Calculated properties

TiTaC [Cmmm] by GGA-PBE → ΔH_f -0.6 eV atom⁻¹
LuZr [P-3m1], superlattice with a 2 + 2 repeat by GGA-PBE → electronic density of states near the Fermi level (within about 0.4 eV) 1.298 states/eV per atom